Calculated properties

| Crystal | System | Theory | Remark | Result |
|---|---|---|---|---|
| bare Ru(0001) | hexafluoroacetylacetone (enol) adsorbed, 1.01 nm² cell | transition-state theory on optB88-vdW//r²SCAN+rVV10 | not checked against measurements | Arrhenius activation energy of molecular desorption (250 °C) 2.20 eV; log10 of the rate constant of molecular desorption in s⁻¹ (150 °C) -6.4; log10 of the rate constant of molecular desorption in s⁻¹ (250 °C) -1.3; log10 of the rate constant of molecular desorption in s⁻¹ (350 °C) 2.1; log10 of the rate constant of molecular desorption in s⁻¹ (450 °C) 4.5 |
| amorphous Si3N4 with 4.3 NH2 and 4.3 NH per nm² | WCl5 adsorbed on a full inhibitor layer of acetic acid (bound by AcOH + NH2* → C2H3O2* + NH3; 4.3 per nm²), 1.16 nm² cell | transition-state theory on HSE06-D3(BJ)//r²SCAN+rVV10 | not checked against measurements; one patch of a glass that a learned potential made; the slab has a lower form; with estimated vibrations | Arrhenius activation energy of molecular desorption (400 °C) 0.96 eV; log10 of the rate constant of molecular desorption in s⁻¹ (250 °C) 8.2; log10 of the rate constant of molecular desorption in s⁻¹ (400 °C) 10.3; log10 of the rate constant of molecular desorption in s⁻¹ (550 °C) 11.6 |
| amorphous SiO2 with 4.1 OH per nm² | Mo(CO)6 adsorbed on a full inhibitor layer of (dimethylamino)trimethylsilane (bound by SiMe3(NMe2) + H* → SiC3H9* + C2H7N; 2.8 per nm²), less one molecule per cell,, 1.45 nm² cell | transition-state theory on optB88-vdW//r²SCAN+rVV10 | not checked against measurements; one patch of a glass that a learned potential made; the slab has a lower form; with estimated vibrations | Arrhenius activation energy of molecular desorption (250 °C) 0.69 eV; log10 of the rate constant of molecular desorption in s⁻¹ (150 °C) 8.2; log10 of the rate constant of molecular desorption in s⁻¹ (250 °C) 9.8; log10 of the rate constant of molecular desorption in s⁻¹ (350 °C) 10.8 |
| pristine W(110) | methoxo(methyl)bis(methylcyclopentadienyl)hafnium adsorbed on a full inhibitor layer of aniline (bound by aniline → C6H6N* + ½ H2; 2.0 per nm²), less one molecule per cell,, 1.48 nm² cell | transition-state theory on rev-vdW-DF2//r²SCAN+rVV10 | not checked against measurements; with estimated vibrations | Arrhenius activation energy of molecular desorption (250 °C) 1.73 eV; log10 of the rate constant of molecular desorption in s⁻¹ (150 °C) 1.5; log10 of the rate constant of molecular desorption in s⁻¹ (250 °C) 5.4; log10 of the rate constant of molecular desorption in s⁻¹ (350 °C) 8.1 |